We ran r²SCAN ΔSCF on an In atom (neighbours O at 2.00, 2.04, 2.06 and 2.32 Å; nearest metal Zn at 2.96 Å; 2.68 Å from the defect) at an O vacancy (charge +2; the missing O was bonded to 2 In and 1 Zn; nearest metals In at 2.5 Å, Zn at 2.6 Å, In at 2.7 Å, Ga at 3.3 Å and Ga at 3.6 Å) in amorphous InGaZnO4 with a low mass density of 4.75 g cm⁻³ (remark: not checked against measurements; a learned potential made the glass; the structure isn't a minimum in HSE06; includes a lasting rearrangement of the glass; without the cell's charged background, about 0.2 eV higher per unit of positive charge) and found that its In 3d BE shift vs. mean In BE of the defect-free film is 0.81 eV.